Calculated properties

| Compound | System | Functional | Remark | Ir 4f7/2 core-level binding energy relative to E_F (calibrated against one experimental peak) [eV] | Ir 4f7/2 CLS relative to the substrate component [eV] |
|---|---|---|---|---|---|
| clean Ir(111) | surface Ir atom (bonded to 9 Ir, and to N of the adsorbate; 0.2 Å above the adsorbate-free surface's top heavy atom; one of 2 alike) beside intact adsorbed Hf(NEtMe)4, coverage = 0.63/nm2 | PBEsol ΔSCF on r2SCAN+rVV10 geometries | its lab check passed, but had no case like this | 60.66 | -0.15 |